- intergranular diffusion of Si along the Σ5 (310)[001] symmetrical tilt boundary in fcc Rh: DFT-PBEsol (remark: the same calculation in r2SCAN missed its lab check) vacancy-mediated migration barrier of substitutional Si on Rh sites along [001], as an Si–vacancy pair 0.90 eV, vacancy-mediated migration barrier of substitutional Si on Rh sites along [1$\bar{3}$0], as an Si–vacancy pair 1.09 eV